DFT results

| Crystal | Space group | Case | Functional | Remark | Result |
|---|---|---|---|---|---|
| SrNi2Si2 | Cmcm | (110) surface, ending in 2 Si over SrNi2 | r2SCAN meta-GGA | - | surface energy per unit area 1.3 J/m² |
| orthorhombic Mg2GeS4 | Pnma | sulfur self-interstitial | r²SCAN with HSE06 band edges | - | no. of unpaired e⁻ (charge +2) 0.00; no. of unpaired e⁻ (charge +1) 1; no. of unpaired e⁻ (charge 0) 0.00; no. of unpaired e⁻ (charge -2) 0.00 |
| orthorhombic As2Se3 | Pnma | arsenic self-interstitial | HSE06 hybrid DFT | The perfect crystal gains by a distortion that a defect or a carrier set off in another calculation, so it is probably unstable at 0 K, and these numbers are for the undistorted form | (+3/+1) charge transition level above the VBM 1.01 eV; (+3/+1) charge transition level below the CBM 0.27 eV |
| CaP | P-62m | neutral P vacancy, site 4h at 1/3 2/3 0.2, P-rich | r2SCAN meta-GGA | - | unrelaxed defect formation energy 2.77 eV |